First-principles data

| Compound | Symmetry | Functional | Result | experimental value |
|---|---|---|---|---|
| chalcopyrite BeSnAs$_{2}$ | I$\bar{4}$2d | r2SCAN+rVV10 | mass per unit volume 5.24 g/cm^3; E$_{compound}$ − E$_{competing}$ phases -77 meV per atom; E$_{coh}$ 3.62 eV/atom | - |
| Cu$_{3}$ScO$_{6}$ | C2/m | r2SCAN meta-GGA | mass per unit volume 4.67 g/cm^3; E$_{compound}$ − E$_{competing}$ phases 129 meV per atom; E$_{coh}$ 4.58 eV/atom | - |
| Be$_{2}$Sn$_{2}$AsP$_{3}$ | C2 | r2SCAN meta-GGA | mass per unit volume 4.29 g/cm^3; E$_{compound}$ − E$_{competing}$ phases 6 meV per atom; E$_{coh}$ 3.67 eV/atom | - |
| Nb3Te | Pm-3n | r2SCAN meta-GGA | mass per unit volume 9.22 g/cm^3; E$_{compound}$ − E$_{competing}$ phases 29 meV per atom; E$_{coh}$ 5.62 eV/atom; electronic density of states at the Fermi level N(E$_{F}$) 0.51 per eV per atom | - |
| YCu$_{2}$Al$_{5}$ | Immm | r2SCAN meta-GGA | mass per unit volume 4.37 g/cm^3; E$_{compound}$ − E$_{competing}$ phases 12 meV per atom; E$_{coh}$ 4.11 eV/atom; electronic density of states at the Fermi level N(E$_{F}$) 0.27 per eV per atom | - |
| La$_{2}$O | Fd$\bar{3}$m | r2SCAN meta-GGA | mass per unit volume 6.31 g/cm^3; E$_{compound}$ − E$_{competing}$ phases 144 meV per atom; E$_{coh}$ 5.47 eV/atom; electronic density of states at the Fermi level N(E$_{F}$) 0.45 per eV per atom | - |
| InTi$_{4}$N$_{3}$ | P6$_{3}$/mmc | r2SCAN meta-GGA | mass per unit volume 6.12 g/cm^3; E$_{compound}$ − E$_{competing}$ phases -14 meV per atom; E$_{coh}$ 6.03 eV/atom; electronic density of states at the Fermi level N(E$_{F}$) 0.23 per eV per atom | - |
| Sr₂CdWO₆ | P2₁/c | r2SCAN meta-GGA | mass per unit volume 6.90 g/cm^3; E$_{compound}$ − E$_{competing}$ phases -6 meV per atom; E$_{coh}$ 5.60 eV/atom | - |
| ZrCuGeAs | P4/nmm | r2SCAN meta-GGA | mass per unit volume 7.54 g/cm^3; E$_{compound}$ − E$_{competing}$ phases 2 meV per atom; E$_{coh}$ 4.75 eV/atom; electronic density of states at the Fermi level N(E$_{F}$) 0.14 per eV per atom | - |
| NaCa$_{4}$B$_{3}$N$_{6}$ | Im$\bar{3}$m | r2SCAN meta-GGA | mass per unit volume 2.65 g/cm^3; E$_{compound}$ − E$_{competing}$ phases -17 meV per atom; E$_{coh}$ 5.33 eV/atom | - |
| Ba$_{4}$Te$_{2}$I$_{3}$ | P$\bar{3}$m1 | r2SCAN meta-GGA | mass per unit volume 4.66 g/cm^3; E$_{compound}$ − E$_{competing}$ phases 36 meV per atom; E$_{coh}$ 3.80 eV/atom; electronic density of states at the Fermi level N(E$_{F}$) 0.22 per eV per atom | - |
| Te2O5 | P21 | r2SCAN meta-GGA | mass per unit volume 5.58 g/cm^3; E$_{compound}$ − E$_{competing}$ phases -7 meV per atom; E$_{coh}$ 3.68 eV/atom | density = 5.69 g/cm³ |
| SrIn | Pm$\bar{3}$m | r2SCAN meta-GGA | mass per unit volume 5.03 g/cm^3; E$_{compound}$ − E$_{competing}$ phases 24 meV per atom; E$_{coh}$ 2.64 eV/atom; electronic density of states at the Fermi level N(E$_{F}$) 0.51 per eV per atom | - |